Simulation summary

Within DFT (r2SCAN), Ba3YRu2O9 [P-3m1] is found to have an average QTAIM charge of Ba of 1.58 e, an average QTAIM charge of Y of 2.17 e, an average QTAIM charge of Ru of 1.97 e and an average QTAIM charge of O of -1.21 e.

Within DFT (r2SCAN), Sc4W2Zn3C3 [C2/c] is found to have an average QTAIM charge of Sc of 1.61 e, an average QTAIM charge of W of 0.84 e, an average QTAIM charge of Zn of -0.81 e and an average QTAIM charge of C of -1.89 e.

Th4PdPt3 [Pmm2, no. 25] was studied in DFT (r2SCAN), where its average QTAIM charge of Th equals 1.75 e, its average QTAIM charge of Pd equals -1.49 e and its average QTAIM charge of Pt equals -1.84 e.

Within r2SCAN+U, barium cobalt niobate (Ba3CoNb2O9) [P-3m1, no. 164] is found to have an average QTAIM charge of Ba of 1.59 e, an average QTAIM charge of Co of 1.44 e, an average QTAIM charge of Nb of 2.80 e and an average QTAIM charge of O of -1.31 e.

Within DFT (r2SCAN), NbFeRh6 [P4/mmm, no. 123] is found to have an average QTAIM charge of Nb of 1.51 e, an average QTAIM charge of Fe of 0.79 e and an average QTAIM charge of Rh of -0.38 e.

Ba2Ag4ZnGa3 [P-4m2, no. 115] was studied in DFT (r2SCAN), where its average QTAIM charge of Ba equals 1.27 e, its average QTAIM charge of Ag equals -0.59 e, its average QTAIM charge of Zn equals 0.03 e and its average QTAIM charge of Ga equals -0.07 e.

Sr5Mg18Si13 [P-62m] was studied in DFT (r2SCAN), where its average QTAIM charge of Sr equals 1.37 e, its average QTAIM charge of Mg equals 1.53 e and its average QTAIM charge of Si equals -2.64 e.

Within DFT (r2SCAN), SrYPt2As2 [P6_3/mmc, no. 194] is found to have an average QTAIM charge of Sr of 1.45 e, an average QTAIM charge of Y of 1.89 e, an average QTAIM charge of Pt of -1.09 e and an average QTAIM charge of As of -0.59 e.